First-principles data

| Crystal | Symmetry | Case | Functional | Remark | Result |
|---|---|---|---|---|---|
| C6H2B2Cl2Se4 | No. 2 | - | HSE06+D3(BJ) | doubtful | orientationally averaged effective hole mass (harmonic average) 2.832 m_0 |
| SrAl2O4 | No. 11 | - | DFT (PBEsol) | doubtful | orientationally averaged effective hole mass (harmonic average) 1.029 m_0 |
| CClN | I4mm | at 4.5 GPa | r2SCAN+D3(BJ) | - | orientationally averaged effective hole mass (harmonic average) 1.119 m_0 |
| Ga5AlP5As | P3m1 | - | r2SCAN meta-GGA | - | orientationally averaged effective hole mass (harmonic average) 0.275 m_0 |
| C4H10N2O4 | No. 56 | (010) plane strained biaxially by -1% | rVV10 | doubtful | orientationally averaged effective hole mass (harmonic average) 5.450 m_0 |
| ZnGa2S4 | P-3m1 | - | r2SCAN+D3(BJ) | - | orientationally averaged effective hole mass (harmonic average) 0.548 m_0 |
| Sr3Sc2O6 | No. 139 | applied [100]–[001] shear of +2.25% | r2SCAN meta-GGA | - | orientationally averaged effective hole mass (harmonic average) 1.300 m_0; strain-induced change in total energy 1.192 meV/atom; tangential stress 1.120 GPa |
| Ta2MoO8 | No. 35 | 15 GPa | r2SCAN meta-GGA | - | orientationally averaged effective hole mass (harmonic average) 2.251 m_0 |
| AgCdAlTe3 | Cm | - | r2SCAN meta-GGA | doubtful | orientationally averaged effective hole mass (harmonic average) 0.637 m_0 |
| CrInO4 | No. 164 | keeping the MoInO4 lattice | vdW-DF | doubtful | orientationally averaged effective hole mass (harmonic average) 3.374 m_0 |
| Ag3InP2O8 | No. 12 | - | mBJ | doubtful | orientationally averaged effective hole mass (harmonic average) 4.375 m_0 |
| In3Y4BN8 | No. 156 | - | r2SCAN meta-GGA | - | orientationally averaged effective hole mass (harmonic average) 4.187 m_0 |
| CdBiAsO5 | No. 2 | (001) plane strained biaxially by -3% | r2SCAN meta-GGA | doubtful | orientationally averaged effective hole mass (harmonic average) 1.762 m_0 |
| RbIBr2 | No. 166 | - | MS1 | doubtful | orientationally averaged effective hole mass (harmonic average) 2.386 m_0 |
| BaLuTe2Br | P4/mmm | - | DFT (PBEsol) | - | orientationally averaged effective hole mass (harmonic average) 0.339 m_0; Voigt–Reuss–Hill shear modulus 20.54 GPa; Young's modulus E in the Hill approximation 52.78 GPa; single-crystal elastic constant C11 87.26 GPa; single-crystal elastic constant C12 21.25 GPa |
| HfZr3O8 | No. 1 | +1.5% (001) biaxial strain, out-of-plane dimension fixed | r2SCAN meta-GGA | - | orientationally averaged effective hole mass (harmonic average) 1.841 m_0; strain-induced change in total energy 7.796 meV/atom; mean biaxial stress (tension positive) 7.696 GPa |